DFT results

surface step CCHCHCHC* + O* → CCHCHCC* + OH* on the (211) face of iridium
functional: r2SCAN+rVV10//rev-vdW-DF2
remark: not checked against measurements
reaction energy E_rxn, non-interacting separate adsorbates: 0.12 eV

hydroxylated monoclinic HfO2(001), with 7.6 bridging OH per nm², reaction O-H* + O-Hf(NMe2)3* → (O)2Hf(NMe2)2* + HNMe2 (later ligand exchange; following O-H* + Hf(NMe2)4 → O-Hf(NMe2)3* + HNMe2; the grafted Hf is bonded to two O and one OH of the surface), 1.06 nm² cell
functional: ωB97M-V//r2SCAN+rVV10
remark: not checked against measurements
reaction energy with products at infinite separation: 0.71 eV
surface reaction energy excluding product desorption: -0.70 eV
desorption energy E_des (gaseous product): 1.41 eV

step from TiBr2* + H* to TiBr* + HBr* on the C49-TiSi2(021) slab terminated by silicon (axes chosen so that b > c > a)
functional: r2SCAN+rVV10//rev-vdW-DF2
remark: this method puts whole depositions too far uphill
reaction energy E_rxn, non-interacting separate adsorbates: 1.60 eV

the reaction C6H6* → cyclo[CCHCHCHCHCH]* + H* on Ru(10-15)
functional: r2SCAN+rVV10//rev-vdW-DF2
remark: not checked against measurements
reaction energy E_rxn, non-interacting separate adsorbates: -0.39 eV